DFT results

| compound | space group | case | theory | remark | result |
|---|---|---|---|---|---|
| LaGdO2 | R-3m | - | r2SCAN | - | density 8.56 g/cm³; energy above competing phases 32 meV/atom; cohesive energy 6.46 eV/atom; states at Fermi level 0.30 per eV per atom |
| Sc5GeTe4 (101) | C2/m | - | r2SCAN | - | work function 3.33 eV |
| double perovskite Sr2SmNbO6 | - | - | HSE06 | 4f levels left out | calculated band gap 4.85 eV |
| geikielite (MgTiO3) | R-3 | - | r2SCAN | - | depth of the self-trapped electron's level 1.65 eV; electron self-trapping energy 0.68 eV; self-trapping energy of an electron on a metal or metalloid 0.68 eV |
| ZnBeO2 | I-42d | - | r2SCAN+rVV10 | - | density-of-states mass of the electrons 0.38 mₑ; density-of-states mass of the holes 2.13 mₑ; electrons' least distance to the next band, among the states near their edge 2.88 eV; electron mass in the lightest direction 0.38 mₑ; electron mass in the heaviest direction 0.40 mₑ; distance from the electrons' edge to the other spin's 0.00 eV |
| Y2Ag7 | Cmcm | - | r2SCAN | - | elongation of the equilibrium shape 1; flatness of the equilibrium shape 1.035; share of the equilibrium shape on its main form of face 26 %; mean surface energy of the equilibrium shape 1.06 J/m²; formation energy of a 5 nm particle -0.053 eV per atom; sphericity of the equilibrium shape 0.97 |
| WSi31 | Cm | - | r2SCAN | the magnetic order is undecided | net magnetic moment 0.06 μB per atom |
| Sc5SbTe4 (01-12) | R-3m | - | r2SCAN | on (01−12), with the saddle 0.11 eV below the gas | barrier to splitting gaseous H2 in r2SCAN 0 eV |
| UTaC2 | I41/amd | - | r2SCAN+rVV10 | - | calculated band gap 0.00 eV |
| Nb2H (111) | C222 | - | r2SCAN+rVV10 | - | surface energy 2.22 J/m² |
| PbGa4O7 | C2/c | element: Li | r2SCAN | - | mean binding energy of Li in the voids 1.56 eV; mean voltage on filling with Li 1.56 V; swelling on filling with Li 31.7 %; Li atoms taken up per formula unit 2; energy above rivals once filled with Li 155 meV per atom |
| Bi3NbO7 | C2221 | Ni interstitial (Ni_i) | r2SCAN, against HSE06's band edges | - | defect's donor level, below the conduction-band bottom 0.78 eV; defect's deepest level, from the nearer band edge 1.23 eV |